compound & case & method & remark & O 1s binding energy shift without final-state effects, relative to the O average in the defect-free film [eV] & defect-induced initial-state shift in the O 1s binding energy of the same atom [eV] \\
\hline
amorphous InGaZnO4 & O atom (bonded to 2 In, 1 Ga and 1 Zn; 3.75 Å from the defect) at an O vacancy holding one H (charge +1; as H on metal; the missing O was bonded to 1 In, 1 Ga and 1 Zn; nearest metals In at 1.9 Å, Ga at 2.3 Å, Zn at 2.4 Å, In at 2.8 Å and In at 3.4 Å) & DFT-r2SCAN & not checked against measurements; a learned potential made the glass; without the cell's charged background, about 0.2 eV higher per unit of positive charge; with the core hole its sign may differ & 0.60 & 0.41 \\